amorphous HfO₂ slab bearing 6.7 OH per square nanometer of surface, band of the bend of OH bonded to two Hf (mixed with the Hf-O stretch of OH bonded to two Hf; symmetric Hf-O stretch of OH bonded to two Hf; the 6th highest in wavenumber of 7 such; one mode per cell) at the reacting site after the step O-HfCl3* + H2O → O-HfCl2(OH)* + HCl (earlier: HfCl4 binds at O-H and loses Cl as HCl), slab model with a cell area of 1.2 nm²
functional: rev-vdW-DF2
remark: such values missed their lab check in r2SCAN+rVV10; one small patch, and a learned potential made the glass; the product may have lower forms
harmonic vibrational wavenumber ν̃: 585 1/cm

amorphous SiO₂ slab bearing 4.1 OH per square nanometer of surface, band of the bend of OH bonded to Hf (mixed with the torsion of OH bonded to Si; one mode per cell) at the reacting site before the step O-H* + O-Hf(OH)3* → (O)2Hf(OH)2* + H2O (earlier: HfCl4 binds at O-H and loses Cl as HCl, then H2O replaces the grafted group's Cl with OH, releasing HCl (three times)), slab model with a cell area of 1.5 nm²
functional: DFT-PBEsol
remark: such values missed their lab check in r2SCAN+rVV10; one small patch, and a learned potential made the glass; less sure, as it couples to atoms that were held
harmonic vibrational wavenumber ν̃: 648 1/cm

amorphous InGaZnO₄ slab bearing 6.9 OH per square nanometer of surface, band of the Ga-O stretch of O bonded to Ga and W (one mode per cell) at the reacting site before the step O-H* + O-WF5* → (O)2WF4* + HF (earlier: WF6 binds at O-H and loses F as HF), slab model with a cell area of 1.2 nm²
functional: DFT-PBEsol
remark: such values missed their lab check in r2SCAN+rVV10; one small patch, and a learned potential made the glass; less sure, as it couples to atoms that were held
harmonic vibrational wavenumber ν̃: 444 1/cm

Si(100)-(2×1):H with one H bonded to each Si of every dimer, band of the C-C stretch of CH3 bonded to C (mixed with the N-C stretch of CH3 bonded to N; N-C stretch of CH2 bonded to C and N; the 2nd highest in wavenumber of 3 such; one mode per cell) at the reacting site after the step Si-H* + Hf(NEtMe)4 → Si-Hf(NEtMe)3* + HNEtMe, slab model with a cell area of 1.2 nm²
functional: r2SCAN+rVV10
remark: the product may have lower forms
harmonic vibrational wavenumber ν̃: 1008 1/cm

2H-aluminum nitride, Zr_Al-Hᵢ, charge 0, Cs symmetry, local vibrational mode: the highest of 3, mainly a stretch of Zr-H
functional: HSE06 at r2SCAN's lattice
ω_harm: 1857 1/cm

hydroxylated (0001) surface of α-Al₂O₃ at a bridging OH coverage of 15.3 nm⁻², band of the antisymmetric Hf-O stretch of O bonded to two Al and Hf (mixed with the skeletal bend at Al bonded to six O; one mode per cell) at the reacting site before the step O-H* + (O)2HfCl2* → (O)3HfCl* + HCl (earlier: HfCl4 binds at O-H and loses Cl as HCl, then the grafted group loses Cl as HCl to another O-H), slab model with a cell area of 1.4 nm²
functional: DFT-PBEsol
remark: such values missed their lab check in r2SCAN+rVV10; less sure, as it couples to atoms that were held
harmonic vibrational wavenumber ν̃: 751 1/cm

quartz-type germanium dioxide, Hᵢ-Hᵢ, charge 0, C2 symmetry, local vibrational mode: the highest of 5, mainly a stretch of H-H
functional: PBEsol at r2SCAN's lattice
ω_harm: 4175 1/cm

rhombohedral lanthanum aluminate [R-3c], N_O-V_Al, charge +1, C1 symmetry, local vibrational mode: the 2nd highest of 2, an asymmetric O-N-O stretch
functional: PBEsol at r2SCAN's lattice
remark: its lab check passed, but had no case like this
ω_harm: 881 1/cm

zinc-blende GaAs [F-43m], O on As's site next to interstitial H, charge 0, C3v symmetry, local vibrational mode: the 3rd highest of 4, shared by the defect's O and H, 2-fold degenerate
functional: DFT-r2SCAN
remark: the cell may be too small
ω_harm: 405 1/cm
harmonic frequency calculated in the 64-atom host supercell with one k-point: 404 1/cm
harmonic LVM frequency with the defect's ¹⁶O replaced by ¹⁸O: 388 1/cm

Ge(100)-(2×1):H with one H bonded to each Ge of every dimer, band of the bend of GeH bonded to three Ge (2 modes per cell) at the reacting site before the step Ge-H* + Hf(NEtMe)4 → Ge-NEtMe* + HfH(NEtMe)3, slab model with a cell area of 1.3 nm²
functional: rev-vdW-DF2
intensity-weighted harmonic frequency ΣI_iω_i/ΣI_i: 516 1/cm

zinc-blende ZnSe, Al_Zn-N_Se, charge 0, C3v symmetry, local vibrational mode: the 4th highest of 4, 2-fold degenerate
functional: DFT-r2SCAN
ω_harm: 303 1/cm

wurtzite GaN [P63mc], B on Ga's site next to a vacancy of Ga, charge -2, C1 symmetry, local vibrational mode: the 4th highest of 5 found about its light atoms, in a phonon gap
functional: DFT-r2SCAN
remark: its lab check passed, but had no case like this; the defect has a further local mode, which wasn't calculated
ω_harm: 445 1/cm
harmonic LVM frequency for ¹⁰B instead of ¹¹B at the defect B site: 449 1/cm